First-principles data

| compound | symmetry | system | theory | result | measured |
|---|---|---|---|---|---|
| BaSnO<sub>3</sub> (barium stannate) | R-3, rhombohedral | - | DD-RSH-CAM with spin-orbit coupling | calculated bandgap energy 5.8 eV | BaSnO3 (perovskite, Pm-3m): band gap = 3.1 eV |
| strontium iron iridium oxide SrFeIrO<sub>6</sub> | P312, trigonal | - | harmonic phonons (r2SCAN, with PBEsol+U's Born charges) | min. optical phonon freq. at Γ (DFT-r2SCAN, neg. if imag.) 120 cm⁻¹; r2SCAN wavenumber of the highest optical mode at Γ excluding the non-analytical term 687 cm⁻¹; min. cell-doubling phonon freq. (r2SCAN, imaginary as negative) 45 cm⁻¹; most negative vibrational frequency with the r2SCAN meta-GGA (0 if all frequencies are real) 0 cm⁻¹; phonon cutoff frequency from r2SCAN 687 cm⁻¹; mean phonon wavenumber at the r²SCAN level 366 cm⁻¹ | - |
| NiSnB<sub>2</sub>O<sub>6</sub> | R-3, rhombohedral | neutral O vacancy | r2SCAN+U | total magnetic moment change ΔM upon vacancy formation 0.00 Bohr magnetons | - |
| SrGa2B2O7 | Cmcm | (110) surface | r2SCAN | E<sub>vac</sub> − E<sub>VBM</sub> 6.6 eV | - |